formula	space group	method	volume [A^3/atom]
hafnium trisulphide (HfS$_{3}$)	P2$_{1}$/m	MACE-MPA-0+D3(BJ) (machine-learned potential)	19.7
RuNiLaSi$_{2}$	I$\bar{4}$m2	hybrid DFT (HSE06)	16.9
NiNbTi	I4mm	r2SCAN+rVV10	15.0
InAg$_{2}$Au$_{3}$	P$\bar{6}$m2	r2SCAN+SOC	18.2